Simulation summary

Formula & System & Theory & Result \\
\hline
gaseous Nb(NMe2)4 & name: tetrakis(dimethylamido)niobium & ωB97X-D3(BJ) & zero-point vibrational energy (ZPVE) 8.923 eV \\
gaseous YCl3(PH3)⁻ & doublet, anion of: trichloro(phosphine)yttrium & ωB97X-D3(BJ) & zero-point vibrational energy (ZPVE) 0.791 eV; minimum harmonic frequency ω$_{min}$ 34 cm-1; highest harmonic vibrational frequency 2496 cm-1 \\
gaseous WO⁺ & quartet, cation of: tungsten monoxide & ωB97X-D3(BJ) & zero-point vibrational energy (ZPVE) 0.072 eV; harmonic vibrational frequency 1164 cm-1 \\
gaseous GaOI & name: iodooxogallium & ωB97X-D3(BJ) & zero-point vibrational energy (ZPVE) 0.095 eV \\
gaseous CrO2(NH2)2⁺ & doublet, cation of: diamidodioxochromium & ωB97X-D3(BJ) & zero-point vibrational energy (ZPVE) 1.574 eV \\
gaseous BeMe⁻ & singlet, anion of: methylberyllium & ωB97X-D3(BJ) & zero-point vibrational energy (ZPVE) 0.924 eV; minimum harmonic frequency ω$_{min}$ 506 cm-1; highest harmonic vibrational frequency 3054 cm-1 \\
gaseous SnH(vinyl) & name: hydrido(vinyl)tin & ωB97X-D3(BJ) & zero-point vibrational energy (ZPVE) 1.280 eV; minimum harmonic frequency ω$_{min}$ 125 cm-1; highest harmonic vibrational frequency 3192 cm-1 \\
gaseous RuBr(CO)3⁻ & singlet, anion of: bromotricarbonylruthenium & ωB97X-D3(BJ) & zero-point vibrational energy (ZPVE) 0.698 eV; minimum harmonic frequency ω$_{min}$ 48 cm-1; highest harmonic vibrational frequency 2102 cm-1 \\